DFT results

the reaction Mo(C6H6)2* + O* → Mo(cyclo[CCHCHCHCHCH])(C6H6)* + OH* on Mo(110) precovered with 9.1 O per nm² (A = 1.75 nm²) was studied in RPBE//rev-vdW-DF2 (remark: the barrier may be far too high, as the path may not begin at the reactant's lowest pose), where its transition-state energy relative to the separately adsorbed reactants equals 1.78 eV.

A Ni-for-Ga substitution (Ni$_\text{Ga}$) in wurtzite GaN (charge -1, spin 1, about C1 symmetry, nucleus: Ga with 4 N at 1.91 to 1.96 Å, 3.13 Å from the atom with the most spin) was studied in HSE, where its ⁶⁹Ga quadrupolar coupling constant C$_{Q}$ equals -10.0 MHz, its η$_{Q}$ equals 0.06, its spin density integrated over the atom's Voronoi cell equals 0.003 electrons, its site-projected net spin of s character (PAW sphere) equals 0.001 electrons, its PAW-sphere p spin population of the atom equals 0.001 electrons and its d-projected spin magnetization within the atom's PAW sphere equals 0.001 electrons.

Within HSE, Pd$_{3}$Si (space group Pnma, no. 62) (r2SCAN cell and atomic positions, with b > a > c) is found to have a specific Sharvin conductance, (001) plane of 0.213 ×10¹⁵ S/m², a specific Sharvin conductance, (100) plane of 0.236 ×10¹⁵ S/m², a specific Sharvin conductance, (010) plane of 0.264 ×10¹⁵ S/m², a specific Sharvin conductance, (110) plane of 0.251 ×10¹⁵ S/m², a specific Sharvin conductance, (101) plane of 0.237 ×10¹⁵ S/m² and a specific Sharvin conductance, (011) plane of 0.235 ×10¹⁵ S/m².

The reaction WOCl4 → WOCl3* + Cl* at a full inhibitor layer of butanethiol (bound by BuSH → C4H9* + S* + ½ H2; 2.7 per nm²) on bare W(110) (1.48 nm² cell) was studied in rev-vdW-DF2//r2SCAN+rVV10 (remark: not checked against measurements; an unconfirmed saddle; the inhibitors move aside, over an unknown barrier; the top may be a constrained point on the way into the layer), where its ΔE‡ relative to the separated reactants equals -0.74 eV.

Within DD-PBE0 on r2SCAN geometries, a single La impurity atom in fluorosilicate glass (FSG) (SiOF) with 7% F (net charge 0, mean of per-cell minimum-energy sites) (remark: not checked against measurements; the glass is a bond-switching model) is found to have a solution energy (atomic La reference) of -2.94 eV.

A Si atom (bonded to 2 N and 2 C) of intact adsorbed SiMe2(NMe2)2 on CoSi$_{2}$(111) (bare, Si-Co-Si termination) (adsorbed at a surface density of 0.91 × 10¹⁴ per cm²) was studied in RPBE ΔSCF on r2SCAN+rVV10 geometries (remark: not checked against measurements; the hole is probably overscreened in this small cell), where its core-level Si 2p3/2 binding-energy shift (relative to Si bonded to 2 N and 2 C in gaseous SiMe2(NMe2)2, after adding the adsorbate-free surface's work function) equals 1.56 eV.

the elementary step CCHCH$_{2}$CCCH$_{2}$CH$_{2}$CHO* + O* → CCHCH$_{2}$CCCH$_{2}$CH$_{2}$CO* + OH* on Ir(211) was studied in harmonic transition-state theory on rev-vdW-DF2 (remark: this method missed its lab check on barriers), where its log10 of the forward reaction rate per site in s⁻¹ at unit coverages and 200 °C equals -3.9, its log10 of the forward reaction rate per site in s⁻¹ at unit coverages and 300 °C equals -0.9, its log10 of the forward reaction rate per site in s⁻¹ at unit coverages and 400 °C equals 1.2 and its common logarithm of the rate constant of the back reaction in s⁻¹ per site, at 300 °C and unit coverages equals -3.7.

Within HSE06 (partly with r2SCAN force constants) + T-matrix and Boltzmann transport, a Sc-for-C substitution (Sc$_\text{C}$) in beta-CSi (q = +3, Sc relaxed off-site to a vacancy–interstitial-like geometry, no electron–phonon scattering, defect density 1e20 cm⁻³) (remark: the same calculation in r2SCAN missed its lab check on dopants that give free carriers; the defect's scattering is probably a little low; from a small supercell, whose images affect the defect strongly; rough, as an atom is too loosely held to be harmonic) is found to have a κ$_{ph}$ at T = 200 K of 171 W m⁻¹ K⁻¹, a κ$_{ph}$ at T = 400 K of 119 W m⁻¹ K⁻¹ and a κ$_{ph}$ at T = 600 K of 93.4 W m⁻¹ K⁻¹.